First-principles data

[hybrid DFT (HSE06)] alpha-V2O5 [Pmmn], O 1s core level: core-electron binding energy (CEBE) measured from the VB top = 526.58 eV
[DFT (r2SCAN)] double perovskite barium indium niobate, O 1s core-level photoemission, reference: IrO2, in space group 136: core-electron binding energy (CEBE) measured from the VB top = 527.60 eV, core-level shift = -2.40 eV, initial-state CLS = -3.66 eV, final-state contribution to the core-level shift = 1.26 eV